formula & symmetry & method & remark & highest zone-center phonon [cm-1] \\
\hline
HgGeSe & #31 & PBEsol & without LO-TO splitting & 191 \\